Simulation summary

| Formula | Space group | Method | Atomic volume [A^3/atom] |
|---|---|---|---|
| I6 La1 Li3 | #12 | r²SCAN+rVV10 | 35 |